Calculated properties

formula & space group & system & method & remark & ionization potential (IP) [eV] & expt. \\
\hline
magnesium aluminum hydride & - & atomically thin sheet & DFT-PBE & - & 7.81 & - \\
tetragonal SrCaPCl & P4/mmm & (110)-oriented surface, film 9.1 angstroms in thickness & rSCAN & - & 3.58 & - \\
orthorhombic Na5LiC6 & Imm2 & (010)-oriented surface, film 6.1 angstroms in thickness & DFT (r2SCAN) & - & 4.85 & - \\
rhombohedral CdZnO2 & R3m & (11-20)-oriented surface, film 5.1 angstroms in thickness & DFT-PBE & - & 5.68 & - \\
monoclinic titanium orthosilicate & P21 & (001)-oriented surface, film 4.8 angstroms in thickness & hybrid DFT (HSE06) & - & 7.16 & - \\
monoclinic WMoS2Se2 & Cm & atomically thin sheet, 2-layer-thick film & DFT (LDA) & doubtful & 5.33 & - \\
monoclinic ScGaO3 & C2/m & (100)-oriented surface, film 6.3 angstroms in thickness & DFT-PBE & - & 6.62 & - \\
Mo3SSe3Te2 & - & atomically thin sheet & HSE06@PBE & doubtful & 5.28 & - \\
monoclinic HfO2 & P21/c & (001) surface, 7.9 Å film & DFT-PBE & - & 7.14 & - \\
monoclinic GaAlO3 & C2/m & (001)-oriented surface, film 5.5 angstroms in thickness & PBE+D3 & - & 7.05 & - \\
tetragonal Al3P2As & I-4m2 & (100)-oriented surface, film 7.9 angstroms in thickness & DFT-PBEsol & - & 5.57 & - \\
rock-salt LiCl & Fm-3m & (110) surface, 5.4 Å film & rSCAN & - & 6.71 & - \\
monoclinic BiNbS2Se2 & Pm & atomically thin sheet, 1-layer slab & r2SCAN+rVV10 & doubtful & 5.73 & - \\
wurtzite magnesia & - & (10-10)-oriented surface, film 14.3 angstroms in thickness & DFT (r2SCAN) & - & 5.63 & MgO (Fm-3m): ionisation energy = 6.7 eV (MIES) \\
2H-tungsten telluride & - & atomically thin sheet, 1-layer slab & DFT (LDA) & - & 4.91 & - \\
monoclinic antimony(III) phosphate & P21/m & (010)-oriented surface, film 18.2 angstroms in thickness & DFT-PBE & - & 6.75 & - \\
orthorhombic BeCd2SSe2 & Imm2 & (010)-oriented surface, film 6.1 angstroms in thickness & DFT-PBEsol & - & 5.23 & - \\
Zn3S2Se & Imm2 & (100) surface, 9.6 Å film & DFT-PBEsol & - & 5.88 & - \\
alpha-PbF2 & Pnma & (001) surface, 15.3 Å film & DFT-PBEsol & - & 6.28 & - \\
rhombohedral Zn2SSe & R3m & (11-20)-oriented surface, film 3.9 angstroms in thickness & DFT-PBE & - & 5.98 & - \\
wurtzite cadmium(II) oxide & P63mc & (11-20)-oriented surface, film 3.6 angstroms in thickness & DFT-PBEsol & - & 5.69 & - \\
rock-salt lead(II) telluride & Fm-3m & (001)-oriented surface, film 19.7 angstroms in thickness & DFT (r2SCAN) & - & 4.84 & PbTe (Fm-3m): ionisation energy = 5 eV (photoemission threshold) \\
orthorhombic InAl2P3 & Imm2 & (010)-oriented surface, film 5.9 angstroms in thickness & PBE+D3(BJ) & - & 5.63 & - \\
monoclinic WMo2S3Se3 & Cm & atomically thin sheet, 1-layer slab & r2SCAN+rVV10 & doubtful & 5.41 & - \\